We ran DFT (PBEsol) on a neutral Mo vacancy (site 1 of 4) in TaW5Mo3 [P-1] (36-atom cell, from the pure elements) and found that its ΔEf is 4.05 eV.